DFT results

crystal & case & theory & remark & Rh-O separation at the saddle point for the dissociating bond [Å] & dTS(C-O), forming bond [Å] & magnitude of the TS imaginary frequency with the slab atoms held fixed [1/cm] & q_Bader(ads) at the TS [e] & zero-point energy correction to the forward activation energy [eV] \\
\hline
surface reaction between adsorbed Rh(acac)2 and O yielding Rh(acac)* and CH3C(O)2CHC(CH3)O* at Rh(100) & acac: acetylacetonate & rev-vdW-DF2 & the barrier may be too low, as DFT didn't follow the whole path; DFT didn't follow the whole path & 3.45 & 1.77 & 346 & -1.17 & 0.00 \\